Simulation summary

At the PBE level, AgCuSn2 (space group P3m1) (remark: doubtful) shows a ⟨v_F⟩ of 9.321 10⁵ m/s.

According to HSE06@PBE, Cd2ZnS3 (space group Imm2) has a calculated energy gap of 2.3 eV.